a 2-atom Mo cluster on bare α-Al2O3(0001), lowest form found, unreacted with the surface by r2SCAN+rVV10 (remark: this method missed its lab check; the flat form isn't level) -> average adatom–adatom binding energy per atom of the cluster, isolated-adatom reference (positive = attractive) 1.31 eV, energy required to detach a single atom from the cluster onto the bare surface as an isolated adatom 2.62 eV, ΔE per atom relative to bulk metal 3.40 eV, binding energy per atom relative to free atoms (positive = bound) 2.59 eV
Ru(0001) with a 1,5-cyclooctadiene adlayer, 1.02 nm² cell, cod: 1,5-cyclooctadiene by r2SCAN+rVV10//rev-vdW-DF2 (remark: not checked against measurements) -> average binding energy per adsorbate at 1.0 per nm², with negative meaning bound -2.85 eV, average binding energy per adsorbate at 2.0 per nm², with negative meaning bound -2.28 eV, average binding energy per adsorbate at 2.9 per nm², with negative meaning bound -2.04 eV, average binding energy per adsorbate at 3.9 per nm², with negative meaning bound -1.44 eV
the gas-phase ion-pair formation e⁻ + FeI2(CO)4 → FeI(CO)4⁺ + I⁻ + e⁻ by B2GP-PLYP-D3(BJ)//ωB97X-D3(BJ) (remark: not checked against measurements) -> thermochemical threshold at 0 K 6.88 eV
Ni-doped Rh Σ5 (210)[001] symmetric tilt grain boundary (fcc), solute at the most compressed Rh site of the GB, 1 atom per 0.81 nm² by r2SCAN (remark: this method missed its lab check) -> E_seg relative to a substitutional site in bulk Rh (negative if bound) -0.07 eV
α-quartz SiO2 in P3221, B on Si's site next to a vacancy of O, charge +1, C1 symmetry, local vibrational mode: the 2nd highest of 4 by RPBE at r2SCAN's lattice (remark: its lab check passed, but had no case like this) -> harmonic wavenumber ν̃ 1289 cm-1
H/AlN(0001), reaction Ga(CH3)3(g) + H* → Ga(CH3)2* + CH4(g) (exchange with a surface group; the molecule's C atom bonds to the surface group's H atom, and the rest of the molecule stays on the surface) at a surface Al atom, 75% H coverage of the top-layer atoms, lateral cell area 1.00 nm² by r2SCAN+rVV10 (remark: not checked against measurements; other bonds change too) -> activation energy relative to the initial point of the path 2.89 eV, ΔETS with reactants at infinite separation as reference 0.91 eV
Si in Fd-3m, #227, screw-oriented perfect dislocation, 1/2⟨110⟩ dislocation, line along ⟨110⟩, most stable core structure found, dipole array with a core–core distance of 19 Å by dielectric-dependent r2SCAN hybrid on r2SCAN geometries (remark: the same calculation in HSE06 missed its lab check) -> E_HOMO − E_VBM(bulk), with bulk Eg = 1.14 eV 0.18 eV, energy of the lowest empty state with respect to the top of the bulk valence band, at a bulk energy gap of 1.14 eV 0.98 eV
Be-doped antipolar orthorhombic Pbca ZrO2 with 3.12% Be on the cation sites and 1.56% charge-compensating O vacancies on the O sites, fully relaxed Zr31BeO63 supercell, one special quasi-random structure by PBEsol (remark: not checked against measurements) -> ΔE vs. Pca2_1 -10.4 meV per formula unit